Task: estimate the DFT (r2SCAN) result for SnSi7 (space group P-43m) (on the lattice of GeSi7).
Answer: modulus of rigidity (Hill average) 61.45 GPa, VRH-averaged elastic modulus E 155.9 GPa, c11 173.6 GPa, c12 81.65 GPa and c44 74.64 GPa

Task: estimate the DFT-PBE result for Cd2Pb3Se2Te3 (space group Cm).
Answer: orientationally averaged effective hole mass (harmonic average) 0.682 mₑ

Task: estimate the DFT-PBE result for Hf3Nb3Al2C4 (space group P-3m1) (-0.75% uniaxial strain along [0001]).
Answer: a 3.219 angstrom, c-axis length 19.23 angstrom, D_calc 8.814 g/cm^3, mean NN distance 2.333 angstrom, shortest Nb nearest-neighbour distance 2.185 angstrom and largest Nb–ligand distance in the first coordination shell 2.272 angstrom

Q: What does DFT-PBEsol give for tetragonal TlAlSb2 (space group P-4m2)?
A: The mean atomic volume is 33 Å³/atom.